First-principles data

Within rev-vdW-DF2, the band of the antisymmetric C-H stretch of CH3 bonded to Si (4 modes per cell) at the reacting site after the step O-H* + SiMe3(NC4H8) → O-SiMe2(NC4H8)* + CH4 on amorphous SiO$_{2}$ surface carrying 4.1 × 10¹⁴ OH/cm² (cell area 1.5 nm²) (remark: such values missed their lab check in r2SCAN+rVV10; one small patch, and a learned potential made the glass; the product may have lower forms) is found to have a harmonic band position averaged over modes with intensities as weights of 3019 1/cm.